Calculated properties

formula & space group & system & experiment & functional & remark & calculated energy band gap [eV] \\
\hline
Cd1 Se1 & P6_3/mmc & relaxed from C2/m & Cd1 Se1 (hexagonal, point group 6mm): band gap 1.67 eV (single crystal, 298 K, direct) & rev-vdW-DF2 & doubtful: the gap is so narrow that the bands may be crossed or inverted & 0.08 \\
As1 Er1 Ni1 & F-43m & - & - & HSEsol & doubtful & 0.58 \\
C1 Hf2 & P-3m1 & lattice fixed to that of Nb2C & - & HSE06 hybrid DFT & - & 0.00 \\
Br4 Ca1 Rb2 & I4/mmm & - & - & DD-PBE0 & - & 6.82 \\
N2 Nb1 Sc1 & P6_3/mmc & - & - & N12-SX & - & 0.44 \\
Cs2 S3 Si1 & C2/m & uniaxial strain ε = +1% along [100] & - & DFT (PBEsol) & - & 2.89 \\
Ca1 Cu1 O2 & Cmmm & - & Ca1 Cu1 O2 (P4/mmm): band gap 1.5 eV & OFR2 & - & 0.00 \\
IrCu3Al6 & P3m1 & - & - & vdW-DF-C09 & - & 0.00 \\
ordered BeHg0.5Zn0.5S2 & Cm & - & - & GLLB-SC & - & 3.07 \\
ordered CuIn0.5Ga0.5O2 & R-3m & - & - & HSE06 hybrid DFT & - & 1.86 \\
In2SnBr4 & C2/m & - & - & DFT-LDA & - & 1.59 \\
NbW2MoS8 & Pmm2 & - & - & r2SCAN+D3(BJ) & - & 0.00 \\